{"formula": "(101) surface of α-cristobalite SiO2 with 4.9 Q³ silanols/nm²", "case": "band of the bend of OH bonded to Hf and Si (one mode per cell) at the reacting site after the step Ge-O-H* + Hf(NMe2)4 → Ge-O-Hf(NMe2)3* + HNMe2 (earlier: GeCl4 binds at O-H and loses Cl as HCl, then H2O replaces the grafted group's Cl with OH, releasing HCl (three times)), 1.6 nm² surface cell", "xc": "PBEsol", "remark": "not checked against measurements; the product may have lower forms; rough, from few k-points", "total in-plane IR intensity per cell (both components added) [km/mol]": 12}